With SevenNet-0 (machine-learned potential), we obtain for Pt8GeSi3 in C2/m (remark: doubtful) a bulk modulus of 188 GPa.
With DFT-PBEsol, we obtain for the (0 0 1) facet of scheelite-type YAsO4 (11.1 Å thick film) an electron affinity of 3.7 eV.
With DFT-PBE, we obtain for the (0 1 0) facet of IrCu5Al4 in C2/m, No. 12 (8.0 Å thick film) a WF of 4.7 eV.
Calculations on a sheet of CrBr3 in R-3 (1 layer) with DFT-r2SCAN yield an electron affinity of 4.8 eV.
Calculations on V_Al^{0} in ScAlB2N4 in Pm, No. 6 (32-atom supercell, referenced to the pure elements) with DFT-PBEsol yield a defect formation enthalpy ΔHf of 6.3 eV.
With DFT-PBE, we obtain for the (11-20) facet of AuInSn in P3m1, No. 156 (3.7 Å thick film) a density of states within about 0.2 eV of the Fermi energy of 0.643 states/eV per atom.
Calculations on the (110) surface of Ni3In2Bi2 in C2/m (11.9 Å film) with DFT-PBEsol (remark: doubtful: it includes the strain energy of another functional's geometry) yield a surface energy σ of 1.2 J/m².
Calculations on SrCaBr3Cl in R3m, No. 160 with rev-vdW-DF2 yield a harmonic average of the effective mass of holes over crystal directions of 0.875 m₀.
With r²SCAN+rVV10, we obtain for a 2D slab of Bi2Te3 in R-3m, No. 166 (layer count 2) a cleaving energy of 0.3 J/m².
Calculations on N_C^{0} in Si2CN4 in Aea2, No. 41 (28 atoms per supercell) with HSE06@PBE (remark: doubtful) yield a theoretical max. energy gap near EF of 2.362 eV.
Calculations on ε-TiO with r²SCAN+SOC (remark: doubtful) yield a density of states within about 0.4 eV of the Fermi energy of 0.147 states/eV per atom.
With DFT-PBEsol, we obtain for the (001) surface of Ti3Sn2Sb2 in C2/m (5.4 Å film) a density of states within about 0.2 eV of the Fermi energy of 0.916 states/eV per atom.